Simulation summary

When AlFe3Sc2 (P6_3/mmc, no. 194) is calculated with DFT-r2SCAN, the noncollinear stabilization energy relative to the most stable collinear configuration is 0.0 meV per magnetic atom, the noncollinear stabilization energy with the crystal structure held fixed is 0.0 meV per magnetic atom, the noncoplanar energy gain ΔE vs. the lowest collinear or coplanar spin arrangement is 0.0 meV per magnetic atom, the stabilisation energy of the lowest-energy order found (collinear or non-collinear) with respect to the candidate's own magnetic order is 0.0 meV per magnetic atom, the net magnetic moment per magnetic atom with unconstrained spin directions is 0.00 μB and the magnetization allowing for noncollinear spins is 0.00 T.
We ran DFT-r2SCAN on Zr5MnSb2 (I4/mcm) and found that its noncollinear stabilization energy relative to the most stable collinear configuration is 0.0 meV per magnetic atom, its noncollinear stabilization energy with the crystal structure held fixed is 0.0 meV per magnetic atom, its noncoplanar energy gain ΔE vs. the lowest collinear or coplanar spin arrangement is 0.0 meV per magnetic atom, its stabilisation energy of the lowest-energy order found (collinear or non-collinear) with respect to the candidate's own magnetic order is 0.0 meV per magnetic atom, its net magnetic moment per magnetic atom with unconstrained spin directions is 0.00 μB and its magnetization allowing for noncollinear spins is 0.00 T.